Relaxed structures from a DFT study of the ligand transfer F* + In(CH3)3 → CH3* + InF(CH3)2, which hands CH3 to a top Al atom (originally bonded to 4 F and 2 O) on amorphous AlOF

They can include metastable forms and reference structures, such as a clean host or a free molecule. Learned potentials proposed many of the starting structures, and made any amorphous part.

A slab (Al36C3F36H9InO36), relaxed in r2SCAN+rVV10 with the first 50 atoms held:
121
Lattice="11.8 0 0 0 11.8 0 0 0 27.5" pbc="T T F"
F 10.697 7.894 6
F 9.956 0.698 6.312
F 0.081 10.541 6.388
F 7.578 2.884 6.626
F 10.168 3.12 6.922
Al 11.182 9.065 7.038
F 0.736 4.896 7.112
F 4.406 11.67 7.09
F 0.494 1.266 7.216
F 5.581 4.692 7.21
Al 8.903 1.732 7.39
Al 10.992 11.716 7.613
F 3.149 5.864 7.743
O 7.801 0.434 7.751
O 10.007 10.14 7.834
Al 11.315 3.894 7.93
F 7.989 8.231 7.868
F 2.638 10.022 7.952
Al 6.657 3.512 8.078
O 0.449 8.503 8.326
O 5.63 2.116 8.474
Al 1.987 4.706 8.517
Al 3.735 11.307 8.586
O 10.121 1.186 8.706
Al 4.669 5.369 8.722
Al 6.506 0.613 8.793
F 8.25 3.054 8.789
O 0.904 3.211 8.783
F 10.396 4.955 8.819
Al 1.187 1.349 8.881
O 0.516 11.398 8.9
O 2.969 1.115 9.017
O 3.532 3.892 8.958
O 5.281 7.063 9.12
Al 8.951 9.459 9.069
Al 6.886 7.761 9.151
Al 1.305 9.852 9.228
F 1.041 6.029 9.378
O 5.343 11.234 9.398
Al 4.187 2.355 9.492
O 6.14 4.533 9.494
Al 11.675 7.544 9.806
O 9.956 8.141 9.762
O 7.263 9.385 9.835
O 7.86 6.577 10.014
F 2.766 10.49 10.148
Al 9.255 0.782 10.188
F 3.42 5.972 10.242
F 9.342 10.8 10.253
O 7.462 0.971 10.381
F 0.787 1.441 10.614
O 0.805 8.849 10.685
Al 5.937 10.285 10.813
Al 7.002 5.259 10.9
Al 4.447 7.228 10.874
O 4.86 8.919 10.972
O 4.966 2.038 11.092
O 10.995 6.39 11.147
Al 9.273 7.102 11.119
Al 6.735 2.124 11.537
F 2.393 3.412 11.529
O 9.985 1.227 11.651
O 7.482 3.702 11.741
O 5.549 6.037 11.666
F 11.748 3.493 11.753
O 4.712 11.158 11.99
F 2.627 1.08 12.212
Al 1.085 2.147 12.172
Al 11.607 5.181 12.227
O 3.248 7.78 12.248
O 8.203 5.965 12.311
Al 0.663 9.387 12.329
Al 3.755 9.615 12.266
F 6.89 9.878 12.365
Al 4.575 1.033 12.622
O 9.286 8.163 12.589
O 11.025 10.265 12.738
O 2.13 10.25 12.821
Al 10.559 0.192 12.872
O 1.408 5.406 12.914
O 6.418 1.247 13.066
Al 2.825 4.133 13.115
O 0.418 0.842 13.216
F 0.764 7.885 13.215
Al 8.291 4.444 13.3
F 10.28 4.785 13.254
F 4.097 2.906 13.362
Al 5.414 5.984 13.403
Al 2.362 6.835 13.422
O 3.736 5.544 13.704
Al 8.131 7.276 13.684
F 1.617 2.995 13.758
O 6.29 7.43 13.842
Al 9.58 9.592 13.781
O 9.076 11.444 13.788
Al 1.927 11.752 13.775
F 6.482 4.717 13.945
F 4.642 9.371 13.873
Al 6.426 9.258 13.994
F 8.614 2.987 14.07
F 3.638 0.458 14.151
Al 7.547 0.499 14.258
O 8.069 8.892 14.557
F 8.572 5.906 14.705
F 6.461 10.907 14.668
H 10.9 7.933 14.981
F 2.31 7.357 15.07
C 10.804 8.971 15.317
H 11.723 9.562 15.292
F 1.473 11.261 15.304
H 0.079 5.354 15.479
F 7.618 1.161 15.765
H 10.253 9.06 16.254
C 11.74 5.687 16.508
H 10.673 5.685 16.726
In 0.732 7.658 16.704
H 2.126 9.889 17.08
H 0.446 4.989 17.173
C 1.739 9.17 17.799
H 2.548 8.737 18.385
H 1.039 9.673 18.464

A slab (Al36C3F36H9InO36), relaxed in r2SCAN+rVV10 with the first 50 atoms held:
121
Lattice="11.8 0 0 0 11.8 0 0 0 27.5" pbc="T T F"
F 10.697 7.894 6
F 9.956 0.698 6.312
F 0.081 10.541 6.388
F 7.578 2.884 6.626
F 10.168 3.12 6.922
Al 11.182 9.065 7.038
F 0.736 4.896 7.112
F 4.406 11.67 7.09
F 0.494 1.266 7.216
F 5.581 4.692 7.21
Al 8.903 1.732 7.39
Al 10.992 11.716 7.613
F 3.149 5.864 7.743
O 7.801 0.434 7.751
O 10.007 10.14 7.834
Al 11.315 3.894 7.93
F 7.989 8.231 7.868
F 2.638 10.022 7.952
Al 6.657 3.512 8.078
O 0.449 8.503 8.326
O 5.63 2.116 8.474
Al 1.987 4.706 8.517
Al 3.735 11.307 8.586
O 10.121 1.186 8.706
Al 4.669 5.369 8.722
Al 6.506 0.613 8.793
F 8.25 3.054 8.789
O 0.904 3.211 8.783
F 10.396 4.955 8.819
Al 1.187 1.349 8.881
O 0.516 11.398 8.9
O 2.969 1.115 9.017
O 3.532 3.892 8.958
O 5.281 7.063 9.12
Al 8.951 9.459 9.069
Al 6.886 7.761 9.151
Al 1.305 9.852 9.228
F 1.041 6.029 9.378
O 5.343 11.234 9.398
Al 4.187 2.355 9.492
O 6.14 4.533 9.494
Al 11.675 7.544 9.806
O 9.956 8.141 9.762
O 7.263 9.385 9.835
O 7.86 6.577 10.014
F 2.766 10.49 10.148
Al 9.255 0.782 10.188
F 3.42 5.972 10.242
F 9.342 10.8 10.253
O 7.462 0.971 10.381
F 0.786 1.441 10.614
O 0.805 8.849 10.686
Al 5.937 10.285 10.813
Al 7.002 5.258 10.9
Al 4.447 7.228 10.874
O 4.86 8.919 10.971
O 4.966 2.038 11.092
O 10.995 6.389 11.147
Al 9.273 7.102 11.119
Al 6.735 2.124 11.536
F 2.393 3.412 11.528
O 9.985 1.226 11.652
O 7.483 3.701 11.741
O 5.549 6.037 11.666
F 11.748 3.491 11.753
O 4.711 11.158 11.989
F 2.627 1.08 12.21
Al 1.086 2.145 12.172
Al 11.606 5.179 12.226
O 3.247 7.78 12.247
O 8.201 5.965 12.31
Al 0.663 9.387 12.329
Al 3.755 9.615 12.266
F 6.889 9.878 12.365
Al 4.575 1.034 12.621
O 9.286 8.162 12.59
O 11.025 10.264 12.74
O 2.13 10.25 12.821
Al 10.558 0.191 12.873
O 1.407 5.405 12.913
O 6.418 1.247 13.066
Al 2.824 4.132 13.114
O 0.419 0.84 13.217
F 0.765 7.886 13.215
Al 8.292 4.444 13.3
F 10.277 4.782 13.251
F 4.096 2.905 13.362
Al 5.413 5.984 13.402
Al 2.361 6.834 13.42
O 3.735 5.544 13.702
Al 8.13 7.275 13.684
F 1.617 2.995 13.758
O 6.289 7.43 13.841
Al 9.579 9.591 13.783
O 9.075 11.444 13.79
Al 1.927 11.751 13.777
F 6.481 4.717 13.945
F 4.641 9.372 13.873
Al 6.425 9.258 13.993
F 8.613 2.987 14.073
F 3.636 0.458 14.15
Al 7.546 0.499 14.258
O 8.067 8.891 14.558
F 8.572 5.905 14.704
F 6.46 10.907 14.669
H 10.915 7.94 14.97
F 2.31 7.353 15.07
C 10.801 8.972 15.319
H 11.713 9.575 15.308
F 1.473 11.262 15.307
H 0.11 5.343 15.444
F 7.614 1.161 15.766
H 10.24 9.042 16.251
C 11.727 5.672 16.467
H 10.651 5.681 16.635
In 0.725 7.637 16.697
H 2.017 9.921 17.108
H 0.396 4.968 17.152
C 1.723 9.142 17.808
H 2.596 8.725 18.306
H 1.048 9.563 18.552

A slab (Al36C3F36H9InO36), relaxed in r2SCAN+rVV10 with the first 50 atoms held:
121
Lattice="11.8 0 0 0 11.8 0 0 0 27.5" pbc="T T F"
F 10.697 7.894 6
F 9.956 0.698 6.312
F 0.081 10.541 6.388
F 7.578 2.884 6.626
F 10.168 3.12 6.922
Al 11.182 9.065 7.038
F 0.736 4.896 7.112
F 4.406 11.67 7.09
F 0.494 1.266 7.216
F 5.581 4.692 7.21
Al 8.903 1.732 7.39
Al 10.992 11.716 7.613
F 3.149 5.864 7.743
O 7.801 0.434 7.751
O 10.007 10.14 7.834
Al 11.315 3.894 7.93
F 7.989 8.231 7.868
F 2.638 10.022 7.952
Al 6.657 3.512 8.078
O 0.449 8.503 8.326
O 5.63 2.116 8.474
Al 1.987 4.706 8.517
Al 3.735 11.307 8.586
O 10.121 1.186 8.706
Al 4.669 5.369 8.722
Al 6.506 0.613 8.793
F 8.25 3.054 8.789
O 0.904 3.211 8.783
F 10.396 4.955 8.819
Al 1.187 1.349 8.881
O 0.516 11.398 8.9
O 2.969 1.115 9.017
O 3.532 3.892 8.958
O 5.281 7.063 9.12
Al 8.951 9.459 9.069
Al 6.886 7.761 9.151
Al 1.305 9.852 9.228
F 1.041 6.029 9.378
O 5.343 11.234 9.398
Al 4.187 2.355 9.492
O 6.14 4.533 9.494
Al 11.675 7.544 9.806
O 9.956 8.141 9.762
O 7.263 9.385 9.835
O 7.86 6.577 10.014
F 2.766 10.49 10.148
Al 9.255 0.782 10.188
F 3.42 5.972 10.242
F 9.342 10.8 10.253
O 7.462 0.971 10.381
F 0.748 1.464 10.572
O 0.717 8.909 10.717
Al 5.916 10.282 10.808
Al 6.992 5.261 10.9
Al 4.43 7.226 10.883
O 4.864 8.91 10.978
O 4.988 2.062 11.054
Al 9.276 7.051 11.053
O 10.991 6.371 11.153
Al 6.724 2.135 11.523
F 2.416 3.493 11.493
O 10.003 1.183 11.68
O 7.487 3.706 11.745
O 5.571 6.071 11.681
F 11.796 3.478 11.758
F 2.744 1.153 11.969
O 4.708 11.145 11.993
Al 1.194 2.129 12.104
Al 11.619 5.157 12.241
O 3.204 7.777 12.205
O 8.232 5.968 12.299
Al 3.722 9.595 12.258
O 9.185 8.209 12.42
Al 0.585 9.396 12.399
F 6.893 9.861 12.392
Al 4.495 1.059 12.538
O 2.101 10.215 12.851
O 1.399 5.42 12.951
O 10.951 10.279 12.989
Al 10.576 0.357 13.089
O 0.572 0.77 13.071
O 6.314 1.278 13.052
Al 2.821 4.167 13.108
F 10.248 4.691 13.21
F 0.676 7.884 13.237
F 4.095 2.924 13.322
Al 8.301 4.46 13.288
Al 9.25 9.749 13.3
Al 5.414 5.998 13.421
Al 2.348 6.876 13.467
O 8.81 11.461 13.547
F 1.648 2.967 13.713
O 3.75 5.552 13.683
Al 8.171 7.275 13.651
F 4.645 9.325 13.845
O 6.345 7.42 13.886
Al 1.883 11.658 13.864
F 6.508 4.751 13.951
Al 6.41 9.215 14.026
F 3.533 0.495 14.077
F 8.487 3.026 14.146
Al 7.368 0.451 14.175
O 8.159 8.935 14.482
H 9.886 1.744 14.58
F 8.64 5.938 14.677
F 6.382 10.857 14.722
F 2.462 7.479 15.013
C 10.574 1.178 15.208
H 10.527 0.094 15.299
H 11.569 1.589 15.288
F 1.398 11.278 15.395
F 7.539 1.117 15.713
H 9.753 4.36 16.776
H 8.027 4.003 16.895
In 9.361 1.676 17.071
C 9.007 3.78 17.319
H 8.811 10.907 17.706
C 9.212 11.722 18.311
H 9.015 4.077 18.367
H 10.202 11.429 18.663
H 8.564 0.073 19.172

A slab (Al36CF35H3O36), relaxed in r2SCAN+rVV10 with the first 50 atoms held:
111
Lattice="11.8 0 0 0 11.8 0 0 0 27.5" pbc="T T F"
F 10.697 7.894 6
F 9.956 0.698 6.312
F 0.081 10.541 6.388
F 7.578 2.884 6.626
F 10.168 3.12 6.922
Al 11.182 9.065 7.038
F 0.736 4.896 7.112
F 4.406 11.67 7.09
F 0.494 1.266 7.216
F 5.581 4.692 7.21
Al 8.903 1.732 7.39
Al 10.992 11.716 7.613
F 3.149 5.864 7.743
O 7.801 0.434 7.751
O 10.007 10.14 7.834
Al 11.315 3.894 7.93
F 7.989 8.231 7.868
F 2.638 10.022 7.952
Al 6.657 3.512 8.078
O 0.449 8.503 8.326
O 5.63 2.116 8.474
Al 1.987 4.706 8.517
Al 3.735 11.307 8.586
O 10.121 1.186 8.706
Al 4.669 5.369 8.722
Al 6.506 0.613 8.793
F 8.25 3.054 8.789
O 0.904 3.211 8.783
F 10.396 4.955 8.819
Al 1.187 1.349 8.881
O 0.516 11.398 8.9
O 2.969 1.115 9.017
O 3.532 3.892 8.958
O 5.281 7.063 9.12
Al 8.951 9.459 9.069
Al 6.886 7.761 9.151
Al 1.305 9.852 9.228
F 1.041 6.029 9.378
O 5.343 11.234 9.398
Al 4.187 2.355 9.492
O 6.14 4.533 9.494
Al 11.675 7.544 9.806
O 9.956 8.141 9.762
O 7.263 9.385 9.835
O 7.86 6.577 10.014
F 2.766 10.49 10.148
Al 9.255 0.782 10.188
F 3.42 5.972 10.242
F 9.342 10.8 10.253
O 7.462 0.971 10.381
F 0.765 1.519 10.626
O 0.759 8.886 10.708
Al 5.931 10.287 10.811
Al 7.002 5.244 10.902
Al 4.448 7.225 10.887
Al 9.302 7.02 11.045
O 4.894 8.911 10.988
O 4.939 2.006 11.075
O 11.025 6.388 11.113
Al 6.681 2.097 11.524
F 2.363 3.4 11.522
O 10.04 1.189 11.627
O 5.589 6.061 11.687
O 7.379 3.676 11.779
F 11.671 3.606 11.998
O 4.72 11.146 11.998
F 2.614 1.078 12.219
Al 1.056 2.214 12.204
O 3.265 7.787 12.237
O 8.314 5.876 12.311
Al 3.765 9.598 12.289
Al 11.721 5.371 12.355
O 9.189 8.174 12.412
Al 0.673 9.348 12.391
F 6.951 9.904 12.403
Al 4.511 1.032 12.612
O 1.589 5.458 12.833
O 2.129 10.253 12.835
Al 10.59 0.214 12.902
O 10.995 10.215 12.886
O 6.377 1.226 13.058
Al 2.872 4.159 13.101
O 0.421 0.856 13.221
F 4.119 2.884 13.317
F 0.754 7.858 13.251
Al 9.313 9.686 13.328
Al 8.164 4.408 13.357
Al 5.446 6.002 13.431
Al 2.458 6.867 13.507
H 9.219 2.145 13.623
O 8.97 11.451 13.622
O 3.818 5.522 13.742
F 10.749 5.598 13.68
Al 8.238 7.22 13.668
F 1.665 3.022 13.773
O 6.4 7.41 13.846
Al 1.923 11.75 13.81
F 4.712 9.33 13.855
F 6.448 4.678 13.984
Al 6.477 9.193 14.025
F 3.641 0.446 14.155
Al 7.447 0.421 14.221
C 9.259 3.068 14.207
H 10.301 3.383 14.243
O 8.222 8.896 14.495
F 6.483 10.818 14.742
F 8.477 5.898 14.753
F 2.567 7.513 15.03
H 8.939 2.868 15.227
F 1.419 11.311 15.32
F 7.586 1.185 15.67

A slab (Al36C3F36H9InO36), relaxed in r2SCAN+rVV10 with the first 50 atoms held:
121
Lattice="11.8 0 0 0 11.8 0 0 0 27.5" pbc="T T F"
F 10.697 7.894 6
F 9.956 0.698 6.312
F 0.081 10.541 6.388
F 7.578 2.884 6.626
F 10.168 3.12 6.922
Al 11.182 9.065 7.038
F 0.736 4.896 7.112
F 4.406 11.67 7.09
F 0.494 1.266 7.216
F 5.581 4.692 7.21
Al 8.903 1.732 7.39
Al 10.992 11.716 7.613
F 3.149 5.864 7.743
O 7.801 0.434 7.751
O 10.007 10.14 7.834
Al 11.315 3.894 7.93
F 7.989 8.231 7.868
F 2.638 10.022 7.952
Al 6.657 3.512 8.078
O 0.449 8.503 8.326
O 5.63 2.116 8.474
Al 1.987 4.706 8.517
Al 3.735 11.307 8.586
O 10.121 1.186 8.706
Al 4.669 5.369 8.722
Al 6.506 0.613 8.793
F 8.25 3.054 8.789
O 0.904 3.211 8.783
F 10.396 4.955 8.819
Al 1.187 1.349 8.881
O 0.516 11.398 8.9
O 2.969 1.115 9.017
O 3.532 3.892 8.958
O 5.281 7.063 9.12
Al 8.951 9.459 9.069
Al 6.886 7.761 9.151
Al 1.305 9.852 9.228
F 1.041 6.029 9.378
O 5.343 11.234 9.398
Al 4.187 2.355 9.492
O 6.14 4.533 9.494
Al 11.675 7.544 9.806
O 9.956 8.141 9.762
O 7.263 9.385 9.835
O 7.86 6.577 10.014
F 2.766 10.49 10.148
Al 9.255 0.782 10.188
F 3.42 5.972 10.242
F 9.342 10.8 10.253
O 7.462 0.971 10.381
F 0.741 1.522 10.623
O 0.738 8.895 10.706
Al 6.977 5.261 10.883
Al 4.458 7.241 10.905
Al 5.996 10.323 10.85
Al 9.29 7.049 11.043
O 4.917 2.008 11.074
O 10.998 6.398 11.131
O 5.004 8.902 11.105
Al 6.655 2.07 11.501
F 2.329 3.412 11.52
O 9.995 1.241 11.64
O 7.382 3.655 11.706
O 5.584 6.046 11.704
F 11.645 3.62 12.004
O 4.729 11.149 12.039
F 2.589 1.087 12.217
Al 1.028 2.217 12.2
O 3.254 7.8 12.223
F 7.33 10.381 12.151
O 9.03 8.231 12.33
Al 3.783 9.601 12.34
Al 11.688 5.383 12.377
O 8.279 5.878 12.419
Al 0.565 9.404 12.377
Al 4.486 1.042 12.624
O 1.559 5.479 12.834
O 2.078 10.257 12.834
O 10.827 10.256 12.76
Al 10.534 0.251 12.921
O 6.334 1.3 13.071
Al 2.835 4.171 13.095
Al 8.959 9.868 13.067
O 0.386 0.866 13.225
Al 8.123 4.285 13.219
F 0.721 7.904 13.236
F 4.086 2.9 13.311
Al 5.433 5.969 13.45
Al 2.425 6.895 13.487
Al 8.137 7.347 13.628
O 3.795 5.518 13.74
F 10.718 5.593 13.706
O 8.946 11.609 13.713
H 10.126 2.88 13.818
F 1.632 3.035 13.771
Al 1.89 11.752 13.806
F 4.633 9.313 13.947
F 6.51 4.674 14.005
O 6.322 7.367 13.956
Al 7.36 0.44 14.235
F 3.602 0.465 14.163
C 9.284 3.289 14.379
O 8.056 9.042 14.383
Al 6.27 9.074 14.647
F 6.34 10.884 14.701
H 8.805 2.496 14.949
F 2.522 7.483 15.037
H 9.708 3.988 15.102
F 8.572 6.467 15.068
F 1.397 11.34 15.332
F 7.437 1.227 15.692
F 6.113 8.687 16.31
H 5.247 5.863 16.566
H 6.532 4.622 16.664
In 7.575 7.082 17.045
C 6.132 5.531 17.111
H 8.969 9.327 17.169
H 10.079 7.952 17.366
C 9.124 8.374 17.672
H 5.843 5.325 18.14
H 9.115 8.519 18.75

A slab (Al36C3F36H9InO36), relaxed in r2SCAN+rVV10 with the first 50 atoms held:
121
Lattice="11.8 0 0 0 11.8 0 0 0 27.5" pbc="T T F"
F 10.697 7.894 6
F 9.956 0.698 6.312
F 0.081 10.541 6.388
F 7.578 2.884 6.626
F 10.168 3.12 6.922
Al 11.182 9.065 7.038
F 0.736 4.896 7.112
F 4.406 11.67 7.09
F 0.494 1.266 7.216
F 5.581 4.692 7.21
Al 8.903 1.732 7.39
Al 10.992 11.716 7.613
F 3.149 5.864 7.743
O 7.801 0.434 7.751
O 10.007 10.14 7.834
Al 11.315 3.894 7.93
F 7.989 8.231 7.868
F 2.638 10.022 7.952
Al 6.657 3.512 8.078
O 0.449 8.503 8.326
O 5.63 2.116 8.474
Al 1.987 4.706 8.517
Al 3.735 11.307 8.586
O 10.121 1.186 8.706
Al 4.669 5.369 8.722
Al 6.506 0.613 8.793
F 8.25 3.054 8.789
O 0.904 3.211 8.783
F 10.396 4.955 8.819
Al 1.187 1.349 8.881
O 0.516 11.398 8.9
O 2.969 1.115 9.017
O 3.532 3.892 8.958
O 5.281 7.063 9.12
Al 8.951 9.459 9.069
Al 6.886 7.761 9.151
Al 1.305 9.852 9.228
F 1.041 6.029 9.378
O 5.343 11.234 9.398
Al 4.187 2.355 9.492
O 6.14 4.533 9.494
Al 11.675 7.544 9.806
O 9.956 8.141 9.762
O 7.263 9.385 9.835
O 7.86 6.577 10.014
F 2.766 10.49 10.148
Al 9.255 0.782 10.188
F 3.42 5.972 10.242
F 9.342 10.8 10.253
O 7.462 0.971 10.381
F 0.739 1.529 10.626
O 0.743 8.892 10.705
Al 6.976 5.261 10.884
Al 4.459 7.241 10.905
Al 5.996 10.323 10.851
Al 9.29 7.048 11.041
O 4.915 2.007 11.074
O 10.997 6.396 11.13
O 5.003 8.903 11.104
Al 6.654 2.071 11.5
F 2.314 3.411 11.525
O 10.002 1.233 11.638
O 7.377 3.656 11.707
O 5.584 6.047 11.705
F 11.623 3.624 12.041
O 4.73 11.15 12.038
F 2.586 1.086 12.224
Al 1.014 2.219 12.209
O 3.262 7.798 12.23
F 7.327 10.372 12.155
O 9.027 8.226 12.327
Al 3.789 9.601 12.345
Al 11.686 5.394 12.386
O 8.279 5.873 12.418
Al 0.574 9.401 12.376
Al 4.488 1.043 12.626
O 1.56 5.479 12.833
O 10.833 10.244 12.756
O 2.085 10.256 12.834
Al 10.543 0.235 12.914
O 6.338 1.298 13.069
Al 2.832 4.17 13.097
Al 8.961 9.859 13.067
O 0.387 0.86 13.228
Al 8.109 4.287 13.224
F 0.729 7.901 13.234
F 4.084 2.899 13.309
Al 5.426 5.977 13.451
Al 2.424 6.895 13.49
Al 8.135 7.341 13.626
O 3.792 5.516 13.744
F 10.736 5.657 13.723
O 8.952 11.596 13.706
F 1.631 3.035 13.779
Al 1.896 11.753 13.804
H 9.365 2.23 13.989
F 6.498 4.679 14.007
O 6.32 7.373 13.954
F 4.644 9.326 13.955
F 3.61 0.464 14.164
Al 7.375 0.454 14.237
C 9.222 3.236 14.384
O 8.067 9.032 14.388
H 10.205 3.686 14.501
Al 6.281 9.079 14.652
F 6.365 10.892 14.714
F 2.52 7.485 15.039
F 8.562 6.442 15.058
F 1.405 11.338 15.329
H 8.776 3.125 15.372
F 7.467 1.279 15.666
F 6.14 8.696 16.318
H 6.558 4.681 16.712
H 5.285 5.935 16.676
In 7.644 7.122 17.047
H 10.111 8.108 17.005
C 6.186 5.59 17.182
H 8.955 9.42 17.323
C 9.237 8.402 17.583
H 5.941 5.378 18.221
H 9.463 8.341 18.645

A slab (Al36CF35H3O36), relaxed in r2SCAN+rVV10 with the first 50 atoms held:
111
Lattice="11.8 0 0 0 11.8 0 0 0 27.5" pbc="T T F"
F 10.697 7.894 6
F 9.956 0.698 6.312
F 0.081 10.541 6.388
F 7.578 2.884 6.626
F 10.168 3.12 6.922
Al 11.182 9.065 7.038
F 0.736 4.896 7.112
F 4.406 11.67 7.09
F 0.494 1.266 7.216
F 5.581 4.692 7.21
Al 8.903 1.732 7.39
Al 10.992 11.716 7.613
F 3.149 5.864 7.743
O 7.801 0.434 7.751
O 10.007 10.14 7.834
Al 11.315 3.894 7.93
F 7.989 8.231 7.868
F 2.638 10.022 7.952
Al 6.657 3.512 8.078
O 0.449 8.503 8.326
O 5.63 2.116 8.474
Al 1.987 4.706 8.517
Al 3.735 11.307 8.586
O 10.121 1.186 8.706
Al 4.669 5.369 8.722
Al 6.506 0.613 8.793
F 8.25 3.054 8.789
O 0.904 3.211 8.783
F 10.396 4.955 8.819
Al 1.187 1.349 8.881
O 0.516 11.398 8.9
O 2.969 1.115 9.017
O 3.532 3.892 8.958
O 5.281 7.063 9.12
Al 8.951 9.459 9.069
Al 6.886 7.761 9.151
Al 1.305 9.852 9.228
F 1.041 6.029 9.378
O 5.343 11.234 9.398
Al 4.187 2.355 9.492
O 6.14 4.533 9.494
Al 11.675 7.544 9.806
O 9.956 8.141 9.762
O 7.263 9.385 9.835
O 7.86 6.577 10.014
F 2.766 10.49 10.148
Al 9.255 0.782 10.188
F 3.42 5.972 10.242
F 9.342 10.8 10.253
O 7.462 0.971 10.381
F 0.722 1.537 10.62
O 0.73 8.898 10.704
Al 6.949 5.261 10.877
Al 4.45 7.242 10.923
Al 5.992 10.327 10.86
Al 9.301 7.057 11.006
O 4.917 2.016 11.073
O 10.983 6.396 11.142
O 5.022 8.892 11.125
Al 6.654 2.067 11.503
F 2.292 3.431 11.531
O 9.983 1.24 11.648
O 7.384 3.669 11.699
O 5.595 6.061 11.742
O 4.722 11.151 12.039
F 11.611 3.637 12.051
F 7.331 10.417 12.145
F 2.582 1.099 12.202
Al 1.012 2.217 12.205
O 3.244 7.796 12.222
O 8.932 8.291 12.204
Al 11.651 5.404 12.43
Al 0.569 9.411 12.379
Al 3.806 9.592 12.38
O 8.264 5.899 12.513
Al 4.475 1.045 12.624
O 10.812 10.246 12.752
O 2.085 10.253 12.841
Al 10.527 0.247 12.93
O 1.522 5.481 12.874
O 6.33 1.301 13.069
Al 2.8 4.168 13.118
Al 8.947 9.889 13.061
O 0.38 0.856 13.216
Al 8.086 4.257 13.236
F 0.698 7.901 13.217
F 4.067 2.908 13.303
Al 7.974 7.449 13.421
Al 5.408 5.931 13.5
Al 2.408 6.903 13.495
O 3.764 5.514 13.744
F 10.66 5.699 13.737
O 8.942 11.606 13.723
F 1.612 3.02 13.783
Al 1.882 11.745 13.819
H 10.16 2.972 13.885
F 4.705 9.271 13.928
F 6.479 4.617 14.021
O 6.333 7.284 14.067
Al 7.349 0.438 14.248
F 3.588 0.47 14.157
C 9.285 3.344 14.419
O 8.066 8.969 14.359
F 6.397 10.853 14.707
Al 6.275 9.027 14.834
H 8.821 2.535 14.979
F 2.514 7.54 15.015
H 9.656 4.056 15.159
F 1.36 11.327 15.326
F 7.433 1.29 15.658
F 5.953 8.782 16.421
